## La2Zn2O5 (Pnma)
NEVPT2 results
E(³T_2) of Ni²⁺: 1.243 eV
E(³T_1(F)) of Ni²⁺: 2.16 eV
energy of the ³T_1(³P) absorption band of Ni²⁺: 3.75 eV

## Mg6CdZnO8 (P4/mmm)
NEVPT2 results
E(³T_2) of Ni²⁺: 1.029 eV
E(³T_1(F)) of Ni²⁺: 1.77 eV
energy of the ³T_1(³P) absorption band of Ni²⁺: 3.33 eV

## Mg3MoO6 (R3)
NEVPT2 results
E(³T_2) of Ni²⁺: 0.994 eV
E(³T_1(F)) of Ni²⁺: 1.71 eV
energy of the ³T_1(³P) absorption band of Ni²⁺: 3.29 eV

## ZnSb2F8 (C2/m), ion: Ni2+, site: Zn
NEVPT2 results
E(³T_2) of Ni²⁺: 0.86 eV
E(³T_1(F)) of Ni²⁺: 1.47 eV
energy of the ³T_1(³P) absorption band of Ni²⁺: 3.16 eV

## orthoenstatite magnesium metasilicate
NEVPT2 results
E(³T_2) of Ni²⁺: 1.054 eV
E(³T_1(F)) of Ni²⁺: 1.79 eV
energy of the ³T_1(³P) absorption band of Ni²⁺: 3.39 eV

## CuMg30AlO32 (P4/mmm)
NEVPT2 results
E(³T_2) of Ni²⁺: 1.156 eV
E(³T_1(F)) of Ni²⁺: 2.00 eV
energy of the ³T_1(³P) absorption band of Ni²⁺: 3.54 eV

## Mg3ZnO4 (Pm-3m)
NEVPT2 results
E(³T_2) of Ni²⁺: 1.12 eV
E(³T_1(F)) of Ni²⁺: 1.89 eV
energy of the ³T_1(³P) absorption band of Ni²⁺: 3.45 eV

## magnesium sulfate (Cmcm)
NEVPT2 results
E(³T_2) of Ni²⁺: 0.824 eV
E(³T_1(F)) of Ni²⁺: 1.45 eV
energy of the ³T_1(³P) absorption band of Ni²⁺: 3.13 eV

## magnesium orthotellurate (R3)
NEVPT2 results
E(³T_2) of Ni²⁺: 1.059 eV
E(³T_1(F)) of Ni²⁺: 1.81 eV
energy of the ³T_1(³P) absorption band of Ni²⁺: 3.38 eV

## trirutile-type magnesium tantalate
NEVPT2 results
E(³T_2) of Ni²⁺: 0.953 eV
E(³T_1(F)) of Ni²⁺: 1.63 eV
energy of the ³T_1(³P) absorption band of Ni²⁺: 3.27 eV